DFT results

Within DFT-PBEsol, Cu2GaAsSe4 (I-42m) (remark: without LO-TO splitting) is found to have a top optical phonon of 230 cm-1. Within MACE-MPA-0 (machine-learned potential), NbIrTiAl (F-43m) (remark: not the ground state; without LO-TO splitting) is found to have a top optical phonon of 295 cm-1.